Simulation summary

one Ag atom on a suspended graphene membrane with two adjacent carbon atoms missing, in its adsorbed configuration | r2SCAN+rVV10 (remark: this method missed its lab check) | out-of-plane distance from the centre plane of the sheet: 1.78 angstrom
single Sc atom on freestanding graphene with a H-terminated four-atom hole (one C and its three neighbours), one H on each of 6 rim atoms, in its adsorbed configuration | r2SCAN+rVV10 (remark: this method missed its lab check) | out-of-plane distance from the centre plane of the sheet: 0.37 angstrom
single Zn atom on free-standing graphene with a C monovacancy, in its adsorbed configuration | r2SCAN+rVV10 (remark: this method missed its lab check) | out-of-plane distance from the centre plane of the sheet: 1.20 angstrom
one Hf atom on free-standing pristine monolayer 1T-PtS2, where it lands | r2SCAN+rVV10 (remark: this method missed its lab check) | out-of-plane distance from the centre plane of the sheet: 1.35 angstrom
isolated W atom on free-standing monolayer 1H-MoS2 with one Nb-for-Mo substitution, activated state for permeation through the membrane | r2SCAN+rVV10 (remark: the path crosses beside the opening) | out-of-plane distance from the centre plane of the sheet: 0.04 angstrom | q_Bader(W): 1.20 e | μ_W (Hirshfeld): 0.02 μB | total magnetization: 1 μB | r_min(W–S): 2.32 angstrom | r_min(W–Mo): 2.43 angstrom
one Ga atom on a perfect, vacancy-free 1T-PtS2 ML sheet (freestanding), at its energetically most favourable site | r2SCAN+rVV10 | out-of-plane distance from the centre plane of the sheet: 0.88 angstrom | q_Bader(Ga): 1.25 e | μ_Ga (Hirshfeld): 0.01 μB | total magnetization: 1 μB | r_min(Ga–S): 2.27 angstrom | r_min(Ga–Pt): 2.40 angstrom
Cr single atom on pristine GaS monolayer, free-standing, at its energetically most favourable site | r2SCAN+rVV10 | out-of-plane distance from the centre plane of the sheet: 0.00 angstrom | q_Bader(Cr): 0.65 e | μ_Cr (Hirshfeld): 3.24 μB | total magnetization: 4 μB | r_min(Cr–Ga): 2.39 angstrom | r_min(Cr–S): 2.41 angstrom
Mo single atom on pristine GaSe monolayer, free-standing, at its energetically most favourable site | r2SCAN+rVV10 | out-of-plane distance from the centre plane of the sheet: 0.00 angstrom | q_Bader(Mo): 0.19 e | μ_Mo (Hirshfeld): 1.28 μB | total magnetization: 2 μB | r_min(Mo–Ga): 2.54 angstrom | r_min(Mo–Se): 2.86 angstrom